Computed values

Within r2SCAN+rVV10, the (100) surface of Ba3GaSb3 (space group Pnma) (ending in 3 Ba (out of Ba3Sb3) over 3 Sb (out of Ba3Sb3), 2 Ga, Ba3Sb3, Ba3Sb3, 2 Ga, Ba3Sb3, Ba3Sb3 and 2 Ga, from the bulk band edges) is found to have an E_vac − E_CBM of 2.58 eV.
A vanadium atom occupying a copper lattice site in enargite-type Cu₃PS₄ (2a site at (0, 0.15, 0)) was studied in HSE06, where its transition level (1-/1+) above Ev equals 1.53 eV and its transition level (1-/1+) below Ec equals 0.71 eV.
Mn₂Au₅(001) surface (space group C2/m) (terminated by Au over Mn) was studied in r2SCAN, where its work function φ equals 4.66 eV.
Within HSE06, YTaO₄(001) surface (space group P2₁/c) (terminated by O over O and YTa, from the bulk band edges) is found to have an E_vac − E_CBM of 3.04 eV.
The point defect C(O) in La₄SiO₈ (space group Pnma) (4c site (0.34, 0.25, 0.76)) was studied in HSE06 (remark: further charges may be stable), where its double acceptor level (2-/1-) above Ev equals 3.55 eV and its double acceptor level (2-/1-) below Ec equals 2.15 eV.
Within HSE06, the point defect Cuᵢ in P-Cu₂MoS₄ is found to have a donor level (0/1+) above Ev of 0.66 eV and a donor level (0/1+) below Ec of 1.17 eV.
Within r2SCAN+U, a random alloy of GdTiₓAl₁₋ₓO₃ (x = 0.625) (space group Pnma) is found to have a mean abs. μ_spin in Gd spheres of 6.84 Bohr magnetons and a mean abs. μ_spin in Ti spheres of 0.65 Bohr magnetons.
Within PBE0, Al on Zr's site in monoclinic ZrO2 (space group P21/c) is found to have an acceptor level (1-/0) above Ev of 1.30 eV.
Tb₄FeGa₁₂(100) surface (space group Im3̄m) (terminated by Ga over Tb₄Ga₂) was studied in r2SCAN, where its work function φ equals 3.39 eV.
The point defect Fᵢ in PNF₂ (space group Cmc2₁) was studied in r2SCAN+rVV10 with HSE06 band edges, where its acceptor level (1-/0) above Ev equals 3.33 eV and its acceptor level (1-/0) below Ec equals 4.33 eV.
Within r2SCAN with HSE06 band edges, the point defect P(Ga) in 2H-GaP (at the allowed chemical potentials that minimize its formation energy) is found to have an E_form at the VBM (q = +2) of 0.11 eV, an E_form at the VBM (q = +1) of 0.96 eV, an E_form at the VBM (q = 0) of 1.94 eV and an E_form at the VBM (q = -1) of 3.74 eV.
The (10-10) surface of Al(IO3)3 (space group P63) (ending in O over O, I and O, from the bulk band edges) was studied in HSE06, where its E_vac − E_CBM equals 4.45 eV.